First-principles data

Compound	Space group	Theory	Result
Ti4CP2N	No. 164	PET-OMAD-S (machine-learned potential)	compression modulus 193 GPa
Lu2SiGeS2	P-4m2	SG4	mean atomic volume 18.6 Å³ per atom
Ag2CuGeS4	No. 82	PET-OMat-S (machine-learned potential)	compression modulus 62 GPa
RaSrSeTe	No. 160	GGA-PBEsol	total (electronic + ionic) dielectric constant 12.7